First-principles data

Task: estimate the r²SCAN+rVV10 result for SbAs3Te6 in P21/m.
Answer: density 5.90 g/cm³, energy above competing phases 31 meV/atom and cohesive energy 2.71 eV/atom

Task: estimate the r²SCAN+U result for BaCuB2O5 in C2 (remark: not an altermagnet).
Answer: spin polarisation of a current along its best direction 0.00 %, largest altermagnetic splitting 0.00 eV and mean altermagnetic splitting 0.000 eV